Simulation summary

| Formula | Symmetry | System | Method | Remark | Result |
|---|---|---|---|---|---|
| Y8Si5C | I-4 | - | PBEsol | - | calculated energy band gap 0.00 eV |
| Al3Ni | #12 | uniaxial [100] strain of +2% | PBEsol | - | average volume per atom 14.0 Å³/atom |
| Bi2Ti4O11 | C2/m | - | HSE06 | without LO-TO splitting | highest Γ-point phonon frequency 918 cm^-1 |
| BeZnTeS | Pm | - | SG4 | - | electron effective mass m* 0.27 m₀ |